Simulation summary

| Formula | Case | Theory | Remark | Result |
|---|---|---|---|---|
| grain boundary diffusion of Si along the Σ5 (310)[001] symmetric tilt grain boundary in fcc Rh | - | RPBE | the same calculation in r2SCAN missed its lab check; may depend on the cell's width | E_m of the Si interstitial/interstitialcy along [001] 1.45 eV; E_m of the Si interstitial/interstitialcy along [1-30] 1.73 eV |
| diffusive transport of silicon along the Al(111)/TiN(111) coincidence interface (TiN terminated by Ti) | matched at 13:12 surface cells, rotated by 16.1°, TiN strained by -1.7% and -1.7% | PBEsol | the same calculation in r2SCAN missed its lab check; an idealized interface; may depend on the cell's width | E_m of the Si interstitial/interstitialcy along [-101] 0.62 eV; E_m of the Si interstitial/interstitialcy along [1-21] 0.62 eV |
| diffusion of silicon along the Σ3 (112)[1-10] symmetrical tilt grain boundary in face-centered cubic iridium | - | PBEsol | the same calculation in r2SCAN missed its lab check; may depend on the cell's width | E_m of the Si interstitial/interstitialcy along [11-1] 3.28 eV |